{"formula": "homogeneous gas reaction in which SiH2I2 and AlCl3 swap ligands to yield SiHClI2 and AlHCl2", "xc": "r²SCAN-D4//ωB97X-D3(BJ)", "remark": "not checked against measurements; the saddle lies below the separated products", "activation enthalpy ΔH‡ at 298 K for the singlet pathway from isolated reactants [kJ/mol]": 56.8}
{"formula": "silylation channel of the gas-phase MoO2Cl2 + SiH4 reaction leading to MoO2(SiH3)Cl + HCl", "xc": "CCSD(T)//ωB97X-D3(BJ)", "remark": "not checked against measurements; its basis overbinds saddles with such heavy atoms, so the barrier is probably too low", "activation enthalpy ΔH‡ at 298 K for the singlet pathway from isolated reactants [kJ/mol]": 161.5}
{"formula": "silylation channel of the gas-phase BBr3 + Si2H6 reaction leading to BBr2SiH3 + SiH3Br", "xc": "PW6B95-D3(BJ)//ωB97X-D3(BJ)", "remark": "not checked against measurements", "activation enthalpy ΔH‡ at 298 K for the singlet pathway from isolated reactants [kJ/mol]": 117.8}
{"formula": "gas-phase reaction SiMe3(NHEt) → SiHMe3 + HN=CHMe", "xc": "ωB97M(2)//PBE0-D3(BJ)", "remark": "not checked against measurements", "one-step enthalpy of the transition state relative to the reactants at 298 K [kJ/mol]": 330.1}
{"formula": "gas-phase reaction BF3 + H2S → BF2(SH) + HF", "xc": "ωB97M-V//PBE0-D3(BJ)", "remark": "not checked against measurements; the barrier from the reactants' complex may be much higher", "enthalpy of activation at 298 K (one step, relative to separated reactants) [kJ/mol]": 119.6, "single-step Gibbs energy of the transition state relative to separated reactants at 298 K and 1 bar [kJ/mol]": 162, "single-step Gibbs energy of the transition state relative to separated reactants at 500 K and 1 bar [kJ/mol]": 191, "single-step Gibbs energy of the transition state relative to separated reactants at 700 K and 1 bar [kJ/mol]": 219}
{"formula": "the gas-phase protolysis SiH(CH3)3 + CH3OH → SiH(CH3)2(OCH3) + CH4", "xc": "PW6B95-D3(BJ)//ωB97X-D3(BJ)", "remark": "the same calculation in ωB97M-V missed its lab check on activation energies", "activation enthalpy ΔH‡ at 298 K for the singlet pathway from isolated reactants [kJ/mol]": 172.2}
{"formula": "the gas-phase reaction Al(CH3CH(CH3)O)(C2H5)2 → AlH(CH3CH(CH3)O)(C2H5) + C2H4", "xc": "optB88-vdW//PBE0-D3(BJ)", "remark": "the same calculation in ωB97M-V missed its lab check on main-group barriers", "Eyring activation enthalpy at 298 K (single step) [kJ/mol]": 127.6}
{"formula": "gas-phase reaction Mo(acac)3 + NH3 → Mo(NH2)(acac)2 + Hacac", "case": "acac: acetylacetonato", "xc": "ωB97M-V//PBE0-D3(BJ)", "remark": "not checked against measurements; the saddle lies below the separated products; the barrier from the reactants' complex may be much higher", "enthalpy of activation at 298 K (one step, relative to separated reactants) [kJ/mol]": 131.2, "single-step Gibbs energy of the transition state relative to separated reactants at 298 K and 1 bar [kJ/mol]": 171, "single-step Gibbs energy of the transition state relative to separated reactants at 500 K and 1 bar [kJ/mol]": 200, "single-step Gibbs energy of the transition state relative to separated reactants at 700 K and 1 bar [kJ/mol]": 228}
{"formula": "ligand-exchange reaction CpNi(allyl) + Si2H6 → CpNiH + CH2CHCH2SiH2SiH3 in the gas phase", "xc": "PBE0-D3(BJ)//ωB97X-D3(BJ)", "remark": "not checked against measurements; the saddle lies below the separated products", "ΔH‡(298 K) relative to separated reactants on the triplet surface [kJ/mol]": 84.2}
{"formula": "homogeneous gas reaction in which MoO2Cl2 and Zn(C2H5)2 swap ligands to yield MoO2(C2H5)Cl and Zn(C2H5)Cl", "xc": "PBE0-D3(BJ)//ωB97X-D3(BJ)", "remark": "not checked against measurements", "activation enthalpy ΔH‡ at 298 K for the singlet pathway from isolated reactants [kJ/mol]": 0.8}
{"formula": "the gas-phase protolysis IrF6 + (CH3)3CNH2 → Ir((CH3)3CNH)F5 + HF", "xc": "PBE0-D3(BJ)//ωB97X-D3(BJ)", "remark": "the same calculation in ωB97M-V missed its lab check on activation energies; strong spin-orbit coupling is left out", "ΔH‡ for the quartet channel at T = 298 K referenced to the isolated reactants [kJ/mol]": 54.9}
{"formula": "gas-phase reaction Zr(MeCp)2Me(OMe) + NH3 → Zr(MeCp)2(NH2)(OMe) + CH4", "xc": "PBE0-D3(BJ)", "remark": "not checked against measurements; the barrier from the reactants' complex may be much higher", "enthalpy of activation at 298 K (one step, relative to separated reactants) [kJ/mol]": 82.2, "ΔS‡ (298 K, 1 bar), one step, relative to separated reactants [J/(mol K)]": -162}
{"formula": "gas-phase silylation TiCpCl3 + SiH4 → Ti(SiH3)CpCl2 + HCl", "xc": "ωB97M-V//ωB97X-D3(BJ)", "remark": "not checked against measurements", "activation enthalpy ΔH‡ at 298 K for the singlet pathway from isolated reactants [kJ/mol]": 185.2}
{"formula": "the gas-phase oxidative addition IrCl(CO)3 + H2 → IrH2Cl(CO)3", "xc": "PW6B95-D3(BJ)//ωB97X-D3(BJ)", "remark": "the same calculation in ωB97M-V missed its lab check on activation energies", "activation enthalpy ΔH‡ at 298 K for the singlet pathway from isolated reactants [kJ/mol]": 58.7}
{"formula": "gas-phase reaction Bi(NiPr2)3 → BiH(NiPr2)2 + iPrN=CMe2", "xc": "r²SCAN-D4//PBE0-D3(BJ)", "remark": "not checked against measurements", "one-step enthalpy of the transition state relative to the reactants at 298 K [kJ/mol]": 154.9}
{"formula": "gas-phase reaction Ru(dmbd)(CO)2 + Si(NH2)(OSiH3)3 → RuH(NHSi(OSiH3)3)(dmbd)(CO)2", "case": "second reactant: a molecular model of an amino group on oxide; surface modeled: silicon oxynitride; dmbd: 2,3-dimethylbutadiene", "xc": "PW6B95-D3(BJ)//ωB97X-D3(BJ)", "remark": "not checked against measurements", "activation enthalpy ΔH‡ at 298 K for the singlet pathway from isolated reactants [kJ/mol]": 59.9}
{"formula": "protolytic ligand substitution of WCl6(g) with HN(CH3)2(g) that produces W(N(CH3)2)Cl5(g) and releases HCl(g)", "xc": "ωB97M-V//ωB97X-D3(BJ)", "remark": "this method missed its lab check on activation energies", "activation enthalpy ΔH‡ at 298 K for the singlet pathway from isolated reactants [kJ/mol]": 65.2}
{"formula": "Ni(CO)3 + SiH2Cl2 → Ni(SiH2Cl)Cl(CO)3 (gas phase, oxidative addition)", "xc": "PW6B95-D3(BJ)//ωB97X-D3(BJ)", "remark": "the same calculation in ωB97M-V missed its lab check on activation energies", "activation enthalpy ΔH‡ at 298 K for the singlet pathway from isolated reactants [kJ/mol]": 104.7}
{"formula": "the gas-phase abstraction BCl3 + CH3 → BCl2 + CH3Cl", "xc": "ωB97M-V//ωB97X-D3(BJ)", "remark": "this method missed its lab check on activation energies; the saddle lies below the separated products", "activation enthalpy at 298 K relative to the separated reactants on the doublet surface [kJ/mol]": 147.1}
{"formula": "gas-phase reaction PH3 + HF → PH2F + H2", "xc": "ωB97M(2)//PBE0-D3(BJ)", "remark": "not checked against measurements; the barrier from the reactants' complex may be much higher", "enthalpy of activation at 298 K (one step, relative to separated reactants) [kJ/mol]": 263.9}
{"formula": "the gas-phase silylation Ta((CH3)3CN)(N(CH3)2)3 + SiH4 → Ta((CH3)3CN)(N(CH3)2)2(SiH3) + HN(CH3)2", "xc": "ωB97M-V//ωB97X-D3(BJ)", "remark": "not checked against measurements", "activation enthalpy ΔH‡ at 298 K for the singlet pathway from isolated reactants [kJ/mol]": 123.5}
{"formula": "gas-phase reaction Rh(MeCp)(chd) + H2 → RhH(chd) + MeCpH", "case": "chd: 1,3-cyclohexadiene", "xc": "CCSD(T)//PBE0-D3(BJ)", "remark": "not checked against measurements; the saddle lies below the separated products; oxidative addition wasn't searched", "enthalpy of activation at 298 K (one step, relative to separated reactants) [kJ/mol]": 182.6}
{"formula": "the gas-phase reaction SiMe3(StBu) → SiMe3(SH) + Me2C=CH2", "xc": "ωB97M(2)//PBE0-D3(BJ)", "remark": "not checked against measurements", "one-step enthalpy of the transition state relative to the reactants at 298 K [kJ/mol]": 239.7}
{"formula": "gas-phase reaction SnMe(NMe2)3 + HF → SnF(NMe2)3 + CH4", "xc": "CCSD(T)//PBE0-D3(BJ)", "remark": "not checked against measurements; the barrier from the reactants' complex may be much higher", "enthalpy of activation at 298 K (one step, relative to separated reactants) [kJ/mol]": 96.1}